Pd-Cu-Zn-Al compound PdCuZnAl in #99, (110) surface plane, 6.4 Å thick by TASK (remark: doubtful) => electronic DOS in a window of about ±0.2 eV centered on the Fermi energy 0.351 states/eV per atom
Ag-Cu compound Ag7Cu2 in #164, (10-11) surface plane, 9.7 Å thick by r2SCAN => electronic DOS in a window of about ±0.2 eV centered on the Fermi energy 0.262 states/eV per atom